Calculations on ZnO (space group P63mc) with 1.39% Ti occupancy of the Zn sites (5.9×10²⁰ Ti atoms per cm³) (periodic array of neutral dopants, at the undoped r2SCAN lattice, no spin-orbit coupling) with r2SCAN meta-GGA (remark: not checked against measurements) yield a rigid-band Fermi level above the CBM of the pristine host at the same electron density of 1.216 eV and a density of states at E$_F$ with the host bands unperturbed and E$_F$ shifted to give the same electron concentration of 2e+21 per eV per cm³.

Calculations on heavily iodine-doped ZnTe (F-43m, 1.1×10²¹ dopant atoms/cm³ on 6.25% of the tellurium sites) (periodic array of neutral dopants, at the undoped r2SCAN+rVV10 lattice, no spin-orbit coupling) with TASK on r2SCAN geometries (remark: not checked against measurements; the sampled k-points may miss some valleys) yield a Fermi level referenced to the CBM in the charged, jellium-compensated undoped cell with as many conduction electrons of 0.592 eV.

Calculations on Br-substituted CdTe (F-43m, 6.25% Br occupancy on the Te site, 9.0×10²⁰ cm⁻³) (periodic array of neutral dopants, at the undoped r2SCAN+rVV10 lattice, no spin-orbit coupling) with LAK on r2SCAN geometries (remark: not checked against measurements; the Fermi level is uncertain; the sampled k-points may miss some valleys) yield an E$_F$ relative to the CB edge of 1.074 eV.

With LAK on r2SCAN geometries, we obtain for α-Ga2O3 (R-3c) with Zr on 1.56% of the Ga sites (6.5×10²⁰ cm⁻³) (periodic array of neutral dopants, at the undoped r2SCAN lattice, no spin-orbit coupling) (remark: not checked against measurements) an E$_F$ relative to the CB edge of 0.848 eV.

With HSE06 on r2SCAN geometries, we obtain for rhombohedral InGaZnO$_4$ (R3m) with Ta substituting for 11.1% of the Zn (1.4×10²¹ dopants per cm³) (crystal with Ga and Zn in separate layers, periodic array of neutral dopants, at the undoped r2SCAN lattice, site symmetry m, no spin-orbit coupling) (remark: not checked against measurements; another form is close in energy, and other methods may prefer it) a Fermi level referenced to the CBM in the charged, jellium-compensated undoped cell with as many conduction electrons of 2.001 eV.

With HSE06 on r2SCAN geometries, we obtain for Si-substituted InSb (F-43m, 3.12% Si occupancy on the In site, 4.5×10²⁰ cm⁻³) (periodic array of neutral dopants, at the undoped r2SCAN+rVV10 lattice, no spin-orbit coupling) (remark: not checked against measurements; the sampled k-points may miss some valleys) a Fermi level referenced to the CBM in the charged, jellium-compensated undoped cell with as many conduction electrons of 0.973 eV.

Calculations on InN (P63mc) with Si on 6.25% of the In sites (2.0×10²¹ cm⁻³) (periodic array of neutral dopants, at the undoped r2SCAN lattice, no spin-orbit coupling) with LAK on r2SCAN geometries (remark: not checked against measurements) yield a Fermi level referenced to the CBM in the charged, jellium-compensated undoped cell with as many conduction electrons of 2.031 eV.

Calculations on heavily oxygen-doped 3C-SiC (F-43m, doping concentration 1.5×10²¹ cm⁻³, 3.12% C-site substitution) (periodic array of neutral dopants, at the undoped r2SCAN lattice, site symmetry 3m, no spin-orbit coupling) with TASK on r2SCAN geometries (remark: not checked against measurements; another form is close in energy, and other methods may prefer it) yield a Fermi level referenced to the CBM in the charged, jellium-compensated undoped cell with as many conduction electrons of 1.041 eV.

With TASK on r2SCAN geometries, we obtain for Se-doped GaAlAs$_2$ (P-4m2, 1.56% of As sites substituted, 3.4×10²⁰ cm⁻³) (ordered alloy, periodic array of neutral dopants, at the undoped r2SCAN lattice, no spin-orbit coupling) (remark: not checked against measurements; the sampled k-points may miss some valleys) an E$_F$ relative to the CB edge of 0.360 eV.

With HSE06 on r2SCAN geometries, we obtain for heavily sulfur-doped BP (F-43m, 2.7×10²¹ dopant atoms/cm³ on 6.25% of the phosphorus sites) (periodic array of neutral dopants, at the undoped r2SCAN lattice, no spin-orbit coupling) (remark: not checked against measurements) a rigid-band Fermi level above the CBM of the pristine host at the same electron density of 0.476 eV and a density of states at E$_F$ with the host bands unperturbed and E$_F$ shifted to give the same electron concentration of 9.5e+21 per eV per cm³.

Calculations on hexagonal wurtzite CdSe (P6₃mc) containing 2.4×10²⁰ Al per cm³ on Cd sites, 1.39% of them (periodic array of neutral dopants, at the undoped r2SCAN+rVV10 lattice, no spin-orbit coupling) with r2SCAN meta-GGA (remark: not checked against measurements) yield an E$_F$ relative to the CB edge of 0.808 eV.

Calculations on HfS2 (P-3m1) with Ta on 11.1% of the Hf sites (1.7×10²¹ cm⁻³) (bulk layered crystal, periodic array of neutral dopants, at the undoped r2SCAN+rVV10 lattice, no spin-orbit coupling) with LAK on r2SCAN+rVV10 geometries (remark: not checked against measurements) yield a Fermi level referenced to the CBM in the charged, jellium-compensated undoped cell with as many conduction electrons of 0.179 eV.

Calculations on wurtzite CdS (P63mc) with Cl on 6.25% of the S sites (1.2×10²¹ cm⁻³) (periodic array of neutral dopants, at the undoped r2SCAN+rVV10 lattice, no spin-orbit coupling) with HSE06 on r2SCAN geometries (remark: not checked against measurements) yield a Fermi level referenced to the CBM in the charged, jellium-compensated undoped cell with as many conduction electrons of 1.424 eV.

With r2SCAN meta-GGA, we obtain for In2O3 (Ia-3) with Ge on 1.56% of the In sites (4.8×10²⁰ cm⁻³) (periodic array of neutral dopants, site beside 6 O, at the undoped r2SCAN lattice, site symmetry -3, no spin-orbit coupling) (remark: not checked against measurements; another form is close in energy, and other methods may prefer it) a Fermi level referenced to the CBM in the charged, jellium-compensated undoped cell with as many conduction electrons of 0.846 eV.

Calculations on GaP (F-43m) with Te on 6.25% of the P sites (1.5×10²¹ cm⁻³) (periodic array of neutral dopants, at the undoped r2SCAN lattice, no spin-orbit coupling) with LAK on r2SCAN geometries (remark: not checked against measurements; the sampled k-points may miss some valleys) yield an E$_F$ relative to the CB edge of 0.361 eV.

Calculations on AlSb (F-43m) with Te on 1.56% of the Sb sites (2.7×10²⁰ cm⁻³) (periodic array of neutral dopants, at the undoped r2SCAN+rVV10 lattice, no spin-orbit coupling) with r2SCAN meta-GGA (remark: not checked against measurements) yield an E$_F$ relative to the CB edge of 0.112 eV.